DFT-r2SCAN predicts that an In atom (bonded to 6 O; 2.80 Å from the defect) at an O vacancy with one H 2.8 Å away (charge -1; as H on metal; the missing O was bonded to 3 In and 1 Ga; the metals nearest to the vacant site are Ga at 1.4 Å, In at 2.0 Å, In at 2.5 Å, In at 3.6 Å and Ga at 3.9 Å) in amorphous In-Ga-Zn-O (In:Ga:Zn = 3:1:1) (remark: not checked against measurements; a learned potential made the glass; metals trap two of the electrons, and in HSE06 such forms are almost never as stable as charge +1; without the cell's charged background, about 0.2 eV higher per unit of positive charge; with the core hole its sign may differ) has an In 1s XPS binding energy shift (initial-state approximation) referenced to the mean of all In sites in the defect-free film of 0.02 eV and an In 1s binding energy shift in the initial-state approximation, relative to the same atom without the defect of -0.17 eV.